First-principles data

Sc3GaAl3Ge2 (#189) by PET-OMAD-S (machine-learned potential) => stiffness matrix element C44 51.14 GPa, ν (Hill average) 0.293, vL (polycrystal) 5.571 km/s, shear sound speed (polycrystalline) 3.016 km/s, ΘD (elastic) 385.6 K
ordered In0.4Al0.6P (#119) by r²SCAN => ΔHf -0.58 eV/atom